Calculated properties

compound & system & method & remark & result \\
\hline
O dangling bond (backed by one Si) with Cl in place of the O near the interface of SiO2 on the polar faces of 4H-SiC & d = 3.3 Å into a-SiO₂ from interface 1, 4H-SiC(0001) Si face / a-SiO₂ & DFT (r2SCAN) & one site in one model; not checked against measurements & passivation reaction energy (negative if exothermic) exchanging atoms with Cl2 molecules and O2 molecules (Fermi level at mid-gap of 4H-SiC) -0.23 eV \\
O dangling bond (backed by one Hf) with Cl in place of the O near the interface of amorphous HfO2 on monolayer WSe2 & 1.3 Å deep in a-HfO₂, measured from interface 1 & HSE06+D3(BJ) & one site in one model; not checked against measurements & passivation reaction energy (negative if exothermic) exchanging atoms with Cl2 molecules and O2 molecules (Fermi level at mid-gap of monolayer WSe2) -0.88 eV \\